Calculated properties

Formula & Symmetry & System & Functional & Density of electronic states g(E) within roughly 0.4 eV on either side of the Fermi level [states/eV per atom] \\
\hline
YCoRuGe2 (yttrium cobalt ruthenium germanide) & I-4m2 & - & DFT-LDA & 0.490 \\
La-In compound La5In3 & C2/c & neutral La-on-In antisite (next to 2 In and 8 La), periodic cell with 32 atoms & HSE06 hybrid DFT & 0.790 \\
YCuAl2 & C2/m & Ta substituting for Y (20-fold site), 1 in 9 & r²SCAN+SOC & 0.465 \\
La2NiS & Cmcm & neutral La vacancy (7-fold site), 32-atom cell & HSE06 hybrid DFT & 0.537 \\